La3Si2Zn4 (space group P-62m) was studied in OFR2, where its average volume per atom equals 21.5 Å3/atom.
Within r²SCAN, hexagonal diamond Si (space group P63/mmc) (+0.75% shear strain between [11-20] and [0001]) is found to have a directionally averaged hole effective mass (harmonic mean) of 0.262 m_e, an E(ε) − E(0) of 0.190 meV per atom and a τ of 0.402 GPa. Measurements on unstrained Si (Fd-3m) find a hole mass of 0.49 m_e (300 K).